At the r2SCAN level, Mn2AsTe [I-42d] shows an E_f of -0.33 eV/atom.